Calculated properties

We ran r²SCAN on triclinic Lu3CuO6 (P-1) and found that its hole mass (at 3° from b) is 0.57 m_e and its hole mass (at 5° from a) is 5.4 m_e. We ran r²SCAN on C15 UIr2 and found that its states at the Fermi level per eV per atom of its element (U 6d) is 0.55, its states at the Fermi level per eV per atom of its element (U 5f) is 2.10 and its states at the Fermi level per eV per atom of its element (Ir 5d) is 0.50. When NaNiP3O9 (R3) is calculated with r²SCAN+U, the formation energy is -2.31 eV per atom. When NiIr4Ga5 (P4/mmm) is calculated with r²SCAN, the elastic constant (C11) is 330 GPa, the elastic constant (C12) is 151 GPa, the elastic constant (C13) is 220 GPa, the elastic constant (C33) is 232 GPa, the elastic constant (C44) is 80.1 GPa and the elastic constant (C66) is 76.1 GPa.